Calculated properties

| Formula | Space group | System | Functional | Result |
|---|---|---|---|---|
| LiNbOsSn | F-43m, cubic | - | PBEsol+DMFT | largest long-lived d-shell local moment in the paramagnetic state 0.078 μ_B; maximum instantaneous local moment of a d shell 1.693 μ_B |
| TiSiC2 | P-4m2, tetragonal | - | PBEsol+DMFT | largest long-lived d-shell local moment in the paramagnetic state 0.025 μ_B; maximum instantaneous local moment of a d shell 1.461 μ_B |
| α-titanium | P63/mmc, hexagonal | under +4.5% shear between [11-20] and [1-100] | PBEsol+DMFT | largest long-lived d-shell local moment in the paramagnetic state 0.167 μ_B; maximum instantaneous local moment of a d shell 1.683 μ_B; quasiparticle mass enhancement 1.217 |
| titanium(IV) telluride | Fd-3m, cubic | - | PBEsol+DMFT | largest long-lived d-shell local moment in the paramagnetic state 0.076 μ_B; maximum instantaneous local moment of a d shell 1.476 μ_B |
| CrTiAs2 | P-3m1, trigonal | lattice fixed to that of CrHfAs2 | PBEsol+DMFT | largest long-lived d-shell local moment in the paramagnetic state 3.415 μ_B; maximum instantaneous local moment of a d shell 3.646 μ_B |
| ZrTiAg | I4mm, tetragonal | -2% strain applied along the [100] axis | PBEsol+DMFT | largest long-lived d-shell local moment in the paramagnetic state 0.157 μ_B; maximum instantaneous local moment of a d shell 1.662 μ_B; quasiparticle mass enhancement 1.123 |
| HfTiIr4Zn2 | P4/mmm, tetragonal | - | PBEsol+DMFT | largest long-lived d-shell local moment in the paramagnetic state 0.019 μ_B; maximum instantaneous local moment of a d shell 1.522 μ_B; quasiparticle mass enhancement 1.015 |
| VSn2S3Se3 | R3, rhombohedral | - | PBEsol+DMFT | largest long-lived d-shell local moment in the paramagnetic state 0.399 μ_B; maximum instantaneous local moment of a d shell 1.834 μ_B; quasiparticle mass enhancement 1.277 |